First-principles data

V3WRu2 in P4/mmm by DFT-r2SCAN => cell volume per atom 13.7 Å^3/atom
Na2PtBr4 in I4/mmm by r2SCAN+rVV10 shifted to the HSE06 gap => ordinary index n_o at 589 nm (E ⊥ c) 2.07, index of refraction along c at a wavelength of 589 nm 1.76